Computed values

formula, space group, case, theory, remark, result
W₂ReMoS₆Se₂, -, two-dimensional structure, r²SCAN+SOC, doubtful: it includes the strain energy of another functional's geometry, mixing energy relative to isostructural WMoS₃Se and WReS₃Se sheets 4.082 meV per atom
SnZnGe₂O₆, C2/c, -, vdW-DF-C09, -, computed bandgap 2.2 eV
BaZnTiSe₄, P4/nbm, -, r²SCAN, -, cell volume per atom 30 Å3/atom
Cd4MgSeTe4, P1, -, r²SCAN, -, computed bandgap 1.3 eV